First-principles data

Task: estimate the ωB97M-V//ωB97X-D3(BJ) result for the encounter complex for gas-phase conversion of Al(CH3)2Cl and BH3 into AlH(CH3)Cl and BH2CH3 by ligand exchange (in the singlet electronic state) (remark: not checked against measurements).
Answer: enthalpy at 298 K relative to the separated reactants -80.0 kJ/mol

Task: estimate the PW6B95-D3(BJ)//ωB97X-D3(BJ) result for an intermediate of the gas-phase silylation Ru(MeCp)2 + SiH4 → Ru(MeCp)(SiH3) + MeCpH (singlet, whose only reacting bonds are the old Ru-C and the new Ru-Si; MeCpH: 1-methylcyclopentadiene) (remark: not checked against measurements).
Answer: enthalpy at 298 K relative to the separated reactants 114.3 kJ/mol

Q: What does r2SCAN-D4//ωB97X-D3(BJ) give for the complex of MoO(CH3)Cl2 with Al(CH3)2Cl formed when MoOCl3 and Al(CH3)3 exchange ligands in the gas phase (multiplicity = 2) (remark: not checked against measurements)?
A: The enthalpy at 298 K relative to the separated reactants is -172.5 kJ/mol.

Task: estimate the PW6B95-D3(BJ)//ωB97X-D3(BJ) result for the reactant complex of the gas-phase oxidative addition W(CO)5 + SiH2Cl2 → W(SiH2Cl)Cl(CO)5 (singlet) (remark: not checked against measurements).
Answer: enthalpy at 298 K relative to the separated reactants -92.5 kJ/mol